According to r²SCAN+rVV10, wurtzite GaN with 12.5% Sr and 12.5% Hf on the cation sublattice (0 GPa, Ga36Sr6Hf6N48 quasirandom supercell, single configuration, one polar domain) has a clamped-ion piezoelectric constant e33 of -0.82 C/m², an internal-strain part of the piezoelectric constant e33 of 1.77 C/m² and a clamped-ion elastic constant C33 of 373 GPa. According to HSE, a substitutional silicon impurity at the gallium site (Si_Ga) in wurtzite gallium mononitride (net charge +1 e) has an on-site force constant of Si (softest direction) of 29.3 eV/Å², an on-site force constant of Si (intermediate direction) of 30.5 eV/Å² and an on-site force constant of Si (stiffest direction) of 30.5 eV/Å². According to r²SCAN+rVV10, the reaction HfCl4 → HfCl3* + Cl* (dissociative adsorption) on unpassivated GaAs(110) surface (A = 1.35 nm² per surface cell) has a length of the new Hf-As bond in the product of 2.59 Å and a length of the new Cl-Ga bond in the product of 2.19 Å. According to HSE06 on r²SCAN geometries, interstitial Ca in amorphous Si4O5N2 (average of the lowest-energy sites of the cells) (remark: not checked against measurements; a learned potential made the glass) has a transition level above valence band (+2/0) of 2.70 eV.